Computed values

Crystal  Symmetry  Theory  Average nearest-neighbor distance around Ni (CN = 12) [Å]
triclinic Ru2Co3Ni5Ag6  P1  PBEsol  2.586
orthorhombic Fe2Ni3Pt4  Fmm2  PBEsol  2.612